First-principles data

Q: What does CCSD(T)//ωB97X-D3(BJ) give for the process e⁻ + Cr(C$_6$H$_6$) → Cr⁻ + C$_6$H$_6$ (DEA, gas phase) (remark: not checked against measurements)?
A: The thermodynamic threshold energy at 0 K is -0.32 eV.